TeSe2O6 (space group R3, rhombohedral) was studied in r2SCAN+rVV10, where its 5s orbital population per Te atom (occupied states) equals 1.7, its mean energy of the filled tellurium 5s states measured from the valence band edge equals -9.64 eV, its 5p orbital population per Te atom (occupied states) equals 1.6, its mean energy of the filled tellurium 5p states measured from the valence band edge equals -6.55 eV, its 4p orbital population per Se atom (occupied states) equals 2.1 and its mean energy of the filled selenium 4p states measured from the valence band edge equals -6.23 eV.